Relaxed structures from a DFT study of SiH3SiH2SiH2 adsorbed on Co/Si-terminated CoSi(100) precovered with 1.9 (Cp) per nm²

They can include metastable forms and reference structures, such as a clean host or a free molecule. Learned potentials proposed many of the starting structures, and made any amorphous part.

A slab (C15Co64H22Si67), relaxed in rev-vdW-DF2 with the first 64 atoms held:
168
Lattice="12.4992 0 0 0 12.4992 0 0 0 25" pbc="T T F"
Co 0 2.219 6
Co 6.25 2.219 6
Co 3.125 5.344 6
Co 9.374 5.344 6
Co 0 8.469 6
Co 6.25 8.469 6
Co 3.125 11.594 6
Co 9.374 11.594 6
Si 0.983 0 6.055
Si 7.232 0 6.055
Si 4.107 3.125 6.055
Si 10.357 3.125 6.055
Si 0.983 6.25 6.055
Si 7.232 6.25 6.055
Si 4.107 9.374 6.055
Si 10.357 9.374 6.055
Si 4.687 0.58 6.874
Si 10.937 0.58 6.874
Co 2.468 1.562 6.929
Co 8.718 1.562 6.929
Si 1.562 3.704 6.874
Si 7.812 3.704 6.874
Co 5.593 4.687 6.929
Co 11.842 4.687 6.929
Si 4.687 6.829 6.874
Si 10.937 6.829 6.874
Co 2.468 7.812 6.929
Co 8.718 7.812 6.929
Si 1.562 9.954 6.874
Si 7.812 9.954 6.874
Co 5.593 10.937 6.929
Co 11.842 10.937 6.929
Co 4.687 2.468 8.21
Co 10.937 2.468 8.21
Co 1.562 5.593 8.21
Co 7.812 5.593 8.21
Co 4.687 8.718 8.21
Co 10.937 8.718 8.21
Co 1.562 11.842 8.21
Co 7.812 11.842 8.21
Si 0.58 1.562 8.264
Si 6.829 1.562 8.264
Si 3.704 4.687 8.264
Si 9.954 4.687 8.264
Si 0.58 7.812 8.264
Si 6.829 7.812 8.264
Si 3.704 10.937 8.264
Si 9.954 10.937 8.264
Co 5.344 0 9.139
Co 11.594 0 9.139
Si 3.125 0.983 9.084
Si 9.374 0.983 9.084
Co 2.219 3.125 9.139
Co 8.469 3.125 9.139
Si 0 4.107 9.084
Si 6.25 4.107 9.084
Co 5.344 6.25 9.139
Co 11.594 6.25 9.139
Si 3.125 7.232 9.084
Si 9.374 7.232 9.084
Co 2.219 9.374 9.139
Co 8.469 9.374 9.139
Si 0 10.357 9.084
Si 6.25 10.357 9.084
Co 0.011 2.234 10.421
Co 6.28 2.222 10.411
Co 3.134 5.353 10.422
Co 9.388 5.352 10.437
Co 0.025 8.47 10.414
Co 6.249 8.474 10.416
Co 3.142 11.594 10.417
Co 9.384 11.587 10.415
Si 0.979 0.003 10.469
Si 4.109 3.139 10.451
Si 10.36 3.121 10.502
Si 0.997 6.247 10.502
Si 7.238 6.25 10.513
Si 4.097 9.369 10.501
Si 10.362 9.379 10.482
Si 7.236 12.494 10.489
Si 4.708 0.55 11.285
Si 10.935 0.552 11.334
Co 8.723 1.521 11.325
Co 2.449 1.551 11.315
Si 1.598 3.68 11.334
Si 7.833 3.709 11.284
Co 5.609 4.673 11.302
Si 4.688 6.802 11.312
Si 10.98 6.814 11.296
Si 1.587 9.931 11.317
Si 7.81 9.95 11.309
Co 5.587 10.928 11.338
Co 11.835 10.942 11.326
Co 11.858 4.679 11.367
Co 2.477 7.787 11.386
Co 8.719 7.812 11.361
Co 4.703 2.449 12.492
Co 10.954 2.43 12.6
Co 1.621 5.574 12.613
Co 4.68 8.688 12.607
Co 10.989 8.703 12.576
Co 7.835 11.824 12.606
Co 1.589 11.851 12.564
Co 7.932 5.631 12.711
Si 0.566 1.501 12.83
Si 6.839 1.499 12.838
Si 0.62 7.766 12.829
Si 6.795 7.865 12.753
Si 9.954 10.903 12.84
Si 3.724 4.643 12.879
Si 10.034 4.617 12.884
Si 3.708 10.877 12.866
Si 3.2 0.871 13.391
Co 8.422 3.103 13.362
Si 6.294 3.936 13.365
Co 5.445 6.114 13.446
Si 0.073 10.283 13.411
Co 2.285 2.967 13.545
Si 0.124 3.974 13.481
Si 9.535 7.164 13.459
Co 2.176 9.322 13.53
Si 6.26 10.337 13.507
Co 5.278 12.456 13.509
Si 9.393 0.945 13.568
Co 11.67 6.12 13.572
Co 8.441 9.289 13.566
Co 11.61 12.344 13.568
Si 3.277 7.106 13.673
Si 7.167 6.009 14.894
H 12.237 6.026 15.009
H 5.436 6.205 15.004
H 8.691 9.805 14.979
C 2.746 1.558 15.348
Si 8.335 7.996 15.412
C 1.834 8.438 15.403
C 10.592 12.18 15.43
C 4.051 0.815 15.509
H 0.768 8.26 15.546
C 9.504 0.709 15.555
H 1.805 1.085 15.625
C 3.018 2.96 15.615
Si 10.687 6.664 15.553
C 2.842 7.338 15.615
H 10.391 11.12 15.595
C 11.826 0.331 15.694
C 2.481 9.673 15.672
C 5.009 1.807 15.909
C 4.416 3.057 15.945
H 1.963 10.614 15.856
H 4.046 12.281 15.86
H 8.529 0.408 15.955
H 2.27 3.655 16.001
H 7.34 4.985 15.99
H 2.497 6.385 16.038
H 0.241 12.299 15.96
H 6.058 1.598 16.116
C 11.534 1.696 16.106
C 10.184 1.905 16.075
H 4.92 3.981 16.225
C 3.99 8.024 16.239
C 3.804 9.374 16.204
H 9.68 2.851 16.282
H 11.257 7.804 16.344
H 12.284 2.438 16.379
H 10.265 5.572 16.492
H 4.533 10.119 16.523
H 4.902 7.524 16.563
H 8.563 8.372 16.851

A slab (C15Co64H22Si67), relaxed in rev-vdW-DF2 with the first 64 atoms held:
168
Lattice="12.4992 0 0 0 12.4992 0 0 0 25" pbc="T T F"
Co 0 2.219 6
Co 6.25 2.219 6
Co 3.125 5.344 6
Co 9.374 5.344 6
Co 0 8.469 6
Co 6.25 8.469 6
Co 3.125 11.594 6
Co 9.374 11.594 6
Si 0.983 0 6.055
Si 7.232 0 6.055
Si 4.107 3.125 6.055
Si 10.357 3.125 6.055
Si 0.983 6.25 6.055
Si 7.232 6.25 6.055
Si 4.107 9.374 6.055
Si 10.357 9.374 6.055
Si 4.687 0.58 6.874
Si 10.937 0.58 6.874
Co 2.468 1.562 6.929
Co 8.718 1.562 6.929
Si 1.562 3.704 6.874
Si 7.812 3.704 6.874
Co 5.593 4.687 6.929
Co 11.842 4.687 6.929
Si 4.687 6.829 6.874
Si 10.937 6.829 6.874
Co 2.468 7.812 6.929
Co 8.718 7.812 6.929
Si 1.562 9.954 6.874
Si 7.812 9.954 6.874
Co 5.593 10.937 6.929
Co 11.842 10.937 6.929
Co 4.687 2.468 8.21
Co 10.937 2.468 8.21
Co 1.562 5.593 8.21
Co 7.812 5.593 8.21
Co 4.687 8.718 8.21
Co 10.937 8.718 8.21
Co 1.562 11.842 8.21
Co 7.812 11.842 8.21
Si 0.58 1.562 8.264
Si 6.829 1.562 8.264
Si 3.704 4.687 8.264
Si 9.954 4.687 8.264
Si 0.58 7.812 8.264
Si 6.829 7.812 8.264
Si 3.704 10.937 8.264
Si 9.954 10.937 8.264
Co 5.344 0 9.139
Co 11.594 0 9.139
Si 3.125 0.983 9.084
Si 9.374 0.983 9.084
Co 2.219 3.125 9.139
Co 8.469 3.125 9.139
Si 0 4.107 9.084
Si 6.25 4.107 9.084
Co 5.344 6.25 9.139
Co 11.594 6.25 9.139
Si 3.125 7.232 9.084
Si 9.374 7.232 9.084
Co 2.219 9.374 9.139
Co 8.469 9.374 9.139
Si 0 10.357 9.084
Si 6.25 10.357 9.084
Co 0.023 2.227 10.42
Co 6.263 2.228 10.422
Co 3.147 5.341 10.416
Co 9.388 5.364 10.423
Co 0.003 8.453 10.416
Co 6.261 8.466 10.416
Co 3.135 11.602 10.416
Co 9.389 11.6 10.425
Si 0.995 0.008 10.491
Si 7.239 0.017 10.486
Si 4.112 3.117 10.501
Si 10.361 3.135 10.485
Si 0.983 6.253 10.477
Si 7.236 6.263 10.501
Si 10.357 9.347 10.492
Si 4.1 9.362 10.483
Si 4.697 0.558 11.322
Si 10.958 0.569 11.29
Si 1.603 3.685 11.303
Si 7.834 3.696 11.309
Co 5.6 4.681 11.341
Co 11.848 4.684 11.316
Si 4.694 6.785 11.339
Co 2.464 7.775 11.318
Si 1.559 9.939 11.278
Si 7.812 9.957 11.274
Co 5.588 10.936 11.301
Co 11.873 10.899 11.285
Co 2.493 1.541 11.367
Co 8.72 1.561 11.366
Si 10.939 6.794 11.364
Co 8.694 7.817 11.381
Co 4.702 2.432 12.616
Co 11.001 2.482 12.585
Co 1.618 5.601 12.566
Co 7.862 5.581 12.606
Co 4.675 8.662 12.568
Co 10.928 8.671 12.616
Co 1.613 11.849 12.589
Co 7.899 11.836 12.627
Si 0.625 1.53 12.816
Si 6.825 1.528 12.824
Si 3.712 4.66 12.837
Si 3.724 10.912 12.848
Si 10.038 10.864 12.754
Si 9.966 4.668 12.855
Si 6.832 7.737 12.89
Si 0.574 7.759 12.876
Co 2.183 9.337 13.344
Si 0.126 4.009 13.391
Si 6.322 4.009 13.438
Si 6.222 10.195 13.353
Si 0.082 10.279 13.442
Co 11.611 12.426 13.382
Si 9.534 0.928 13.473
Co 2.217 3.06 13.54
Co 8.395 9.399 13.488
Co 5.433 12.342 13.528
Si 3.209 0.855 13.645
Co 8.478 2.997 13.564
Co 11.675 6.045 13.555
Co 5.389 6.087 13.576
Si 3.139 7.195 13.575
Si 9.377 7.243 13.674
H 8.812 3.571 14.937
Si 8.447 11.169 14.906
H 4.986 12.159 14.954
H 8.281 9.437 15.068
C 10.748 5.797 15.405
Si 6.662 0.083 15.485
C 2.852 2.457 15.479
C 4.426 5.994 15.46
C 2.735 0.96 15.575
Si 7.768 2.228 15.613
H 10.538 4.741 15.589
C 12.002 6.424 15.646
C 9.678 6.844 15.605
C 3.328 7.011 15.57
C 1.563 3.013 15.677
H 3.798 2.963 15.666
H 4.25 4.942 15.679
C 5.658 6.668 15.672
H 9.713 11.363 15.706
H 0.429 5.889 15.848
C 1.329 0.73 15.945
H 6.595 6.166 15.911
C 0.652 1.913 15.999
H 1.391 4.046 15.976
H 2.373 6.722 16.022
C 5.357 8.041 16.042
C 4.004 8.233 16.034
H 8.743 6.537 16.091
C 11.75 7.771 16.132
H 0.897 12.24 16.098
H 3.492 0.427 16.165
H 12.086 2.032 16.2
H 6.688 3.117 16.202
C 10.408 8 16.166
H 3.491 9.178 16.222
H 6.106 8.796 16.28
H 0.027 8.485 16.409
H 9.938 8.94 16.448
H 8.757 2.052 16.738
H 6.094 12.32 16.869

A slab (C15Co64H22Si67), relaxed in rev-vdW-DF2 with the first 64 atoms held:
168
Lattice="12.4992 0 0 0 12.4992 0 0 0 25" pbc="T T F"
Co 0 2.219 6
Co 6.25 2.219 6
Co 3.125 5.344 6
Co 9.374 5.344 6
Co 0 8.469 6
Co 6.25 8.469 6
Co 3.125 11.594 6
Co 9.374 11.594 6
Si 0.983 0 6.055
Si 7.232 0 6.055
Si 4.107 3.125 6.055
Si 10.357 3.125 6.055
Si 0.983 6.25 6.055
Si 7.232 6.25 6.055
Si 4.107 9.374 6.055
Si 10.357 9.374 6.055
Si 4.687 0.58 6.874
Si 10.937 0.58 6.874
Co 2.468 1.562 6.929
Co 8.718 1.562 6.929
Si 1.562 3.704 6.874
Si 7.812 3.704 6.874
Co 5.593 4.687 6.929
Co 11.842 4.687 6.929
Si 4.687 6.829 6.874
Si 10.937 6.829 6.874
Co 2.468 7.812 6.929
Co 8.718 7.812 6.929
Si 1.562 9.954 6.874
Si 7.812 9.954 6.874
Co 5.593 10.937 6.929
Co 11.842 10.937 6.929
Co 4.687 2.468 8.21
Co 10.937 2.468 8.21
Co 1.562 5.593 8.21
Co 7.812 5.593 8.21
Co 4.687 8.718 8.21
Co 10.937 8.718 8.21
Co 1.562 11.842 8.21
Co 7.812 11.842 8.21
Si 0.58 1.562 8.264
Si 6.829 1.562 8.264
Si 3.704 4.687 8.264
Si 9.954 4.687 8.264
Si 0.58 7.812 8.264
Si 6.829 7.812 8.264
Si 3.704 10.937 8.264
Si 9.954 10.937 8.264
Co 5.344 0 9.139
Co 11.594 0 9.139
Si 3.125 0.983 9.084
Si 9.374 0.983 9.084
Co 2.219 3.125 9.139
Co 8.469 3.125 9.139
Si 0 4.107 9.084
Si 6.25 4.107 9.084
Co 5.344 6.25 9.139
Co 11.594 6.25 9.139
Si 3.125 7.232 9.084
Si 9.374 7.232 9.084
Co 2.219 9.374 9.139
Co 8.469 9.374 9.139
Si 0 10.357 9.084
Si 6.25 10.357 9.084
Co 6.264 2.207 10.426
Co 12.494 2.22 10.433
Co 3.14 5.348 10.41
Co 9.392 5.346 10.421
Co 0.022 8.489 10.425
Co 6.271 8.471 10.412
Co 3.133 11.593 10.421
Co 9.383 11.598 10.415
Si 4.116 3.125 10.485
Si 10.353 3.128 10.499
Si 7.239 6.245 10.478
Si 0.988 6.265 10.475
Si 4.108 9.382 10.49
Si 10.364 9.391 10.496
Si 0.982 12.473 10.492
Si 7.228 12.487 10.496
Si 4.689 0.563 11.289
Si 10.925 0.588 11.288
Co 2.482 1.56 11.327
Co 8.732 1.561 11.332
Si 1.584 3.696 11.289
Si 7.816 3.677 11.33
Co 5.607 4.648 11.299
Si 4.707 6.818 11.272
Si 10.961 6.825 11.299
Co 2.489 7.8 11.33
Co 8.737 7.804 11.321
Si 7.825 9.914 11.345
Co 5.596 10.899 11.324
Co 11.821 4.685 11.354
Si 1.573 9.911 11.367
Co 11.821 10.938 11.37
Co 4.715 2.485 12.602
Co 1.598 5.584 12.556
Co 7.846 5.581 12.57
Co 4.761 8.729 12.584
Co 11.007 8.712 12.596
Co 1.562 11.785 12.606
Co 7.806 11.787 12.59
Si 0.645 1.46 12.726
Co 10.988 2.469 12.733
Si 0.612 7.8 12.845
Si 6.866 7.801 12.83
Si 6.82 1.55 12.851
Si 3.718 4.641 12.852
Si 9.943 4.641 12.852
Si 3.707 10.873 12.876
Si 9.961 10.867 12.899
Co 5.346 6.197 13.333
Si 9.329 0.842 13.414
Si 0.08 4.077 13.431
Si 3.265 7.102 13.424
Si 9.465 7.109 13.414
Co 5.306 12.461 13.366
Si 3.206 0.871 13.467
Co 2.224 2.984 13.539
Si 6.317 4.088 13.527
Co 11.539 12.491 13.47
Co 8.437 2.994 13.552
Co 11.605 6.187 13.556
Co 2.317 9.157 13.556
Co 8.554 9.174 13.564
Si 6.282 10.331 13.61
Si 0.022 10.367 13.673
Si 11.458 1.716 14.922
H 2.702 3.429 14.911
H 11.562 6.761 14.992
H 11.579 12.489 15.041
Si 0.972 2.857 15.406
C 1.376 8.909 15.406
C 7.574 8.922 15.401
Si 12.174 5.194 15.543
C 7.843 3.533 15.603
C 6.52 4.218 15.591
H 1.138 7.859 15.577
H 7.349 7.866 15.562
C 0.337 9.984 15.605
C 6.518 9.977 15.582
H 8.787 4.069 15.722
C 2.649 9.49 15.656
C 8.837 9.529 15.658
H 6.433 5.291 15.791
H 3.554 8.917 15.854
H 9.75 8.976 15.883
H 5.56 9.692 16.031
H 10.474 1.859 16.052
C 7.596 2.22 16.067
C 5.569 3.267 16.096
H 11.894 9.706 16.098
C 2.437 10.844 16.142
C 8.592 10.884 16.124
C 7.249 11.127 16.132
H 8.362 1.468 16.241
H 4.501 3.457 16.201
C 1.103 11.117 16.167
C 6.209 2.062 16.328
H 0.838 5.752 16.307
H 3.234 11.533 16.425
H 9.376 11.591 16.4
H 0.663 12.072 16.45
H 6.778 12.07 16.384
H 11.09 4.812 16.507
H 5.709 1.152 16.651
H 1.42 2.96 16.844

A slab (C15Co64H22Si67), relaxed in rev-vdW-DF2 with the first 64 atoms held:
168
Lattice="12.4992 0 0 0 12.4992 0 0 0 25" pbc="T T F"
Co 0 2.219 6
Co 6.25 2.219 6
Co 3.125 5.344 6
Co 9.374 5.344 6
Co 0 8.469 6
Co 6.25 8.469 6
Co 3.125 11.594 6
Co 9.374 11.594 6
Si 0.983 0 6.055
Si 7.232 0 6.055
Si 4.107 3.125 6.055
Si 10.357 3.125 6.055
Si 0.983 6.25 6.055
Si 7.232 6.25 6.055
Si 4.107 9.374 6.055
Si 10.357 9.374 6.055
Si 4.687 0.58 6.874
Si 10.937 0.58 6.874
Co 2.468 1.562 6.929
Co 8.718 1.562 6.929
Si 1.562 3.704 6.874
Si 7.812 3.704 6.874
Co 5.593 4.687 6.929
Co 11.842 4.687 6.929
Si 4.687 6.829 6.874
Si 10.937 6.829 6.874
Co 2.468 7.812 6.929
Co 8.718 7.812 6.929
Si 1.562 9.954 6.874
Si 7.812 9.954 6.874
Co 5.593 10.937 6.929
Co 11.842 10.937 6.929
Co 4.687 2.468 8.21
Co 10.937 2.468 8.21
Co 1.562 5.593 8.21
Co 7.812 5.593 8.21
Co 4.687 8.718 8.21
Co 10.937 8.718 8.21
Co 1.562 11.842 8.21
Co 7.812 11.842 8.21
Si 0.58 1.562 8.264
Si 6.829 1.562 8.264
Si 3.704 4.687 8.264
Si 9.954 4.687 8.264
Si 0.58 7.812 8.264
Si 6.829 7.812 8.264
Si 3.704 10.937 8.264
Si 9.954 10.937 8.264
Co 5.344 0 9.139
Co 11.594 0 9.139
Si 3.125 0.983 9.084
Si 9.374 0.983 9.084
Co 2.219 3.125 9.139
Co 8.469 3.125 9.139
Si 0 4.107 9.084
Si 6.25 4.107 9.084
Co 5.344 6.25 9.139
Co 11.594 6.25 9.139
Si 3.125 7.232 9.084
Si 9.374 7.232 9.084
Co 2.219 9.374 9.139
Co 8.469 9.374 9.139
Si 0 10.357 9.084
Si 6.25 10.357 9.084
Co 0.007 2.227 10.416
Co 6.269 2.216 10.421
Co 9.38 5.35 10.431
Co 3.134 5.356 10.417
Co 0.026 8.482 10.416
Co 6.247 8.474 10.418
Co 3.143 11.589 10.415
Co 9.389 11.589 10.419
Si 7.233 -0.001 10.489
Si 4.104 3.117 10.477
Si 10.356 3.121 10.499
Si 7.234 6.24 10.511
Si 0.994 6.263 10.491
Si 4.098 9.371 10.505
Si 10.366 9.389 10.482
Si 0.983 12.497 10.476
Si 4.692 0.54 11.33
Si 10.932 0.556 11.328
Co 2.466 1.524 11.306
Co 8.727 1.514 11.325
Si 1.568 3.702 11.277
Si 7.83 3.697 11.287
Co 5.604 4.663 11.312
Co 11.842 4.697 11.339
Si 4.691 6.802 11.312
Si 10.972 6.828 11.287
Co 8.722 7.803 11.35
Si 1.592 9.937 11.327
Si 7.826 9.942 11.294
Co 5.586 10.93 11.348
Co 11.845 10.95 11.331
Co 2.479 7.795 11.381
Co 4.681 2.425 12.554
Co 10.949 2.434 12.596
Co 1.614 5.608 12.591
Co 4.682 8.688 12.621
Co 10.99 8.726 12.577
Co 7.85 11.805 12.588
Co 1.614 11.859 12.579
Co 7.928 5.613 12.712
Si 6.797 7.838 12.734
Si 0.595 1.51 12.813
Si 6.841 1.48 12.845
Si 0.615 7.79 12.819
Si 10.032 4.607 12.883
Si 3.73 4.67 12.87
Si 3.708 10.9 12.868
Si 9.966 10.915 12.883
Co 2.192 3.087 13.341
Co 8.427 3.075 13.363
Si 6.293 3.92 13.371
Si 0.098 4.007 13.437
Co 5.448 6.112 13.45
Si 9.535 7.161 13.441
Si 0.08 10.312 13.422
Si 3.151 0.942 13.548
Co 11.652 6.143 13.549
Co 8.445 9.262 13.544
Si 6.301 10.28 13.465
Si 9.414 0.913 13.606
Co 2.18 9.324 13.559
Co 5.375 12.374 13.555
Co 11.624 12.399 13.556
Si 3.263 7.102 13.651
Si 7.163 6.001 14.9
H 8.664 9.789 14.948
H 12.211 5.995 14.983
H 5.44 6.218 15.009
C 11.176 0.822 15.395
Si 8.343 7.984 15.404
C 1.762 8.344 15.377
H 11.765 1.735 15.457
Si 10.669 6.643 15.544
H 0.684 8.214 15.477
C 4.437 12.366 15.455
C 3.305 0.843 15.558
C 9.677 0.835 15.596
C 2.7 7.181 15.571
H 4.296 11.309 15.649
C 5.643 0.587 15.653
C 11.647 12.025 15.727
C 2.454 9.516 15.781
H 6.609 0.135 15.866
H 2.285 6.207 15.861
H 2.35 0.527 15.993
C 5.296 1.952 15.998
C 3.934 2.094 15.994
H 7.343 4.981 15.996
H 1.979 10.475 15.984
H 0.186 11.801 15.972
H 9.233 1.724 16.065
H 6.017 2.738 16.222
H 3.386 3.02 16.179
C 10.518 11.258 16.234
C 9.387 12.019 16.189
C 3.823 7.744 16.332
H 11.258 7.752 16.368
C 3.709 9.102 16.39
H 10.244 5.528 16.453
H 8.392 11.679 16.472
H 10.578 10.221 16.566
H 4.667 7.165 16.701
H 8.552 8.396 16.838
H 4.438 9.768 16.853
